Within r2SCAN+rVV10, the (001) surface plane of PtGeAs (Pbca, No. 61) is found to have a specific surface energy of 1.20 J m-2.
Within r2SCAN+rVV10, the (103) surface plane of PbAuSe3 (I4/mcm, No. 140) is found to have a specific surface energy of 0.47 J m-2.